Calculated properties

crystal	space group	system	theory	result
BaPt2Sn	Pmmn	-	DFT-r2SCAN	volume 26 Å³ per atom
Cu17S8	P-1	-	DFT-r2SCAN	crystal density 5.76 g cm⁻³; decomposition energy (negative if stable) 70 meV/atom; atomisation energy per atom 3.73 eV/atom; DOS(E_F) 0.11 per eV per atom
Zr2SiTeSe	P4/nmm	-	DFT-r2SCAN	calculated energy gap 0.0 eV
BiCdO2Br	P4mm	(001) slab	r2SCAN+rVV10	specific surface energy 0.6 J m-2
In2TeS	R3m	-	the study of doping limits (r2SCAN+rVV10, against HSE06's band edges)	p-type doping limit above the VBM -0.30 eV
Ni3Zn2Si	P4/mmm	-	DFT-r2SCAN	magnetization M 0.0 Bohr magnetons per atom
Ag3SbTe4	C2/m	-	r2SCAN+rVV10	magnetization M 0.0 Bohr magnetons per atom
TiWC2	R-3m	isolated Cu solute atom	DFT-r2SCAN	dilute heat of solution of Cu 3.31 eV; enthalpy of solution of Cu at saturation 3.31 eV; Cu impurity relaxation volume Ω_rel 0.6 Å^3; excess of the dissolution enthalpy at saturation over its element-referenced value 0.00 eV
KGa2RuO6	Cmcm	-	r2SCAN+rVV10	magnetization M 0.0 Bohr magnetons per atom
Ta2Au2Al2C	P-3m1	-	DFT-r2SCAN	enthalpy of formation -0.4 eV/atom
KNaO	P4/nmm	element: O	DFT-r2SCAN	E_f(V_O) at the surface 3.87 eV
Ba7InV16O40(SeO3)8	Pmn21	-	DFT-r2SCAN	volume 14 Å³ per atom
Cs3BiS3	P213	-	DFT-HSE06	calculated energy gap 3.3 eV
Ta2AlC	R-3m	-	DFT-r2SCAN	volume 15 Å³ per atom
BaGeP2	I-42d	(101) slab	r2SCAN+rVV10	specific surface energy 0.8 J m-2
CsPaSb2	P-3m1	-	r2SCAN+rVV10	incompressibility 32 GPa